gold dialuminide in No. 225, randomly distributed Au_Al substitutional defects, c = 5.8/100 per lattice site, or 9% relative to Al sites only, static ions, directional average; PBEsol + Kubo-Greenwood (remark: not checked against measurements; spin-orbit coupling, which is left out, would probably raise it); residual electrical resistivity 17.2 uOhm cm; concentration-normalised residual resistivity of the defects 3.0 μΩ cm per % of sites
tungsten monocarbide in No. 187, randomly distributed Cl_C substitutional defects, c = 5.9/100 per lattice site, or 12% relative to C sites only, static ions, directional average; r2SCAN + Kubo-Greenwood on PBEsol geometries (remark: not checked against measurements; over 15% unsure, as the sampled cells differ); residual electrical resistivity 97.2 uOhm cm; concentration-normalised residual resistivity of the defects 17 μΩ cm per % of sites